Computed values

| Crystal | Space group | Case | experiment | Theory | Result |
|---|---|---|---|---|---|
| Fe8N | I4/mmm | transition: Curie | Curie temperature = 810 K | r2SCAN linear response, Monte Carlo | Curie point from linear-response theory 1697 K |
| FeNbV2O8 | P2, no. 3 | - | - | r2SCAN+U | max. atomic moment 3.94 Bohr magnetons; magnetisation μ0M 0.28 T; ferromagnetic stabilization energy relative to the lowest competing magnetic order -15 meV per magnetic atom |